Computed values

- Sr2AgZn (space group Pm): HSE06 hybrid DFT density of states within about 0.4 eV of the Fermi energy 0.615 states/eV per atom
- Fe3Ga2(11-20) slab (space group R-3m), d_slab = 6.1 Å: GGA-PBEsol average distance from each atom to its closest neighbor 2.415 angstrom, distance between the top and bottom atomic planes of the slab 4.302 angstrom, minimum distance between any two atoms 2.388 angstrom
- Ac4CoCl5(100) slab (space group Immm), d_slab = 4.0 Å: HSE06 hybrid DFT (remark: doubtful: this k-mesh is coarse for a metal) VBM depth below vacuum 2.71 eV
- SrPtGa (space group P-6m2), substitutional cadmium impurity at the gallium site, sublattice concentration 1/8: r2SCAN meta-GGA density of states within about 0.4 eV of the Fermi energy 0.547 states/eV per atom
- Sb2S2Te (space group R3m): HSE06+D3(BJ) (remark: doubtful) hole conductivity effective mass (directional harmonic mean) 1.001 m_0
- TaCo8 (space group I4/mmm), neutral cobalt vacancy defect (next to 11 Co and 1 Ta), simulation box of 27 atoms: r2SCAN meta-GGA average outward breathing displacement of the defect's nearest neighbours -0.021 angstrom, largest displacement of a host atom 0.195 angstrom
- InGeTe3 (space group R-3): rVV10 (remark: without LO-TO splitting) maximum zone-center phonon frequency (no LO-TO splitting) 256 cm^-1
- BaAg2BSe4(100) slab (space group I-42m), d_slab = 17.0 Å: r2SCAN+D3(BJ)+SOC E_vac − EF 5.26 eV
- LiLaAu2Zn2 (space group C2/m): r2SCAN meta-GGA bulk modulus B 79 GPa
- Cd3Zn4Te7 (space group P1), substitutional bismuth impurity at the cadmium site (site 2 of 3), sublattice concentration 1/6: HSE06 hybrid DFT theoretical largest gap near EF 0.832 eV, theoretical E_LUMO − E_HOMO 0.000 eV
- monoclinic europium(II) iodide(001) slab, d_slab = 7.7 Å: HISS VBM depth below vacuum 6.14 eV
- La3Al2Ga2 (space group Immm): BLYP density of states within about 0.4 eV of the Fermi energy 0.973 states/eV per atom
- EuCr2As2 (space group Immm), substitutional iron impurity at the chromium site, sublattice concentration 1/16: r2SCAN meta-GGA ΔE_sub 0.28 eV
- Cu4Al3GaTe8 (space group C2): GGA-PBEsol average volume per atom 26.9 Å³/atom
- V3Mo (space group Fm-3m), (110) surface, 6.4 Å film: HISS E_vac − EF 4.95 eV
- MoVS4 (space group Cm), two-dimensional structure, 1 monolayer: r2SCAN+D3(BJ) average distance from each atom to its closest neighbor 2.358 angstrom, vertical distance between the top and bottom atoms 3.027 angstrom, unit-cell edge length a 3.172 angstrom, lattice parameter b 5.515 angstrom
- Pd2Ag5 (space group P-1): HISS density of states within about 0.4 eV of the Fermi energy 0.204 states/eV per atom
- alpha-tellurium dioxide (space group P41212), substitutional molybdenum impurity at the tellurium site, Mo doping level: 12.5%: TASK (remark: doubtful) theoretical largest gap near EF 1.315 eV; vs measured: undoped TeO2 (α, P41212): optical gap 3.75 eV
- Sc2Ru3Ni (space group R-3m), substitutional manganese impurity at the scandium site, sublattice concentration 1/8: MACE-MPA-0 (machine-learned potential) ΔE_sub 1.88 eV
- NbCr(110) slab (space group Pm-3m), d_slab = 6.5 Å: GGA-PBEsol density of states within about 0.2 eV of the Fermi energy 1.282 states/eV per atom, spin polarisation in the vicinity of the Fermi level -2.50 %, maximum atom-resolved spin moment 1.417 μB
- Ti2Co7(001) slab (space group Fmmm), d_slab = 5.8 Å: EAM (force field) surface energy γ 1.68 J/m2
- Sc3Pt2Al (space group C2/m): r2SCAN meta-GGA unit-cell edge length a 15.13 angstrom, lattice parameter b 3.584 angstrom, lattice parameter c 4.369 angstrom
- CdHgZnS3(100) slab (space group P21), d_slab = 12.0 Å: HISS theoretical band gap 2.79 eV
- CrW7B8 (space group C2): r2SCAN meta-GGA average volume per atom 10.1 Å³/atom
- YGe (space group Pnma), (100) surface, 7.9 Å film: r2SCAN+rVV10 density of states within about 0.2 eV of the Fermi energy 0.679 states/eV per atom
- Co2CuAl3 (space group P4/mmm), (110) surface, 6.0 Å film: r2SCAN meta-GGA surface energy γ 1.89 J/m2
- KInTe2 (space group I4/mcm), neutral potassium vacancy defect, 32 atoms per supercell, pure elements as reference: GGA-PBEsol formation energy 2.77 eV
- beta-zinc diphosphide (space group P21/c), substitutional boron impurity at the phosphorus site (site 4 of 4), sublattice concentration 1/16: r2SCAN+D3(BJ) ΔE_sub 2.50 eV
- YScMn2CSi2 (space group Cm): GGA-PBEsol longitudinal wave velocity of the polycrystalline aggregate 6.915 km s⁻¹, polycrystalline shear wave velocity 3.796 km s⁻¹, Debye temperature from elastic constants 517.3 K
- MgAgZn2(100) slab (space group I-4m2), d_slab = 6.1 Å: HISS theoretical band gap 0.00 eV
- HfTaSe4 (space group P-1): mBEEF density of states within about 0.4 eV of the Fermi energy 0.371 states/eV per atom
- FeCo2Ni2 (space group R3m): GGA-PBEsol formation enthalpy 0.02 eV/atom